Simulation summary

Task: estimate the DFT-r2SCAN result for Ir solute in ZrC (zirconium carbide) (space group Fm-3m) (rich limits set by the pure elements or spontaneous vacancies, ignoring other compounds) (remark: this method missed its lab check).
Answer: equilibrium activation energy of diffusion by C vacancies, from its most stable site (Zr-rich) 2.50 eV and equilibrium activation energy of diffusion by C vacancies, from its most stable site (C-rich) 5.93 eV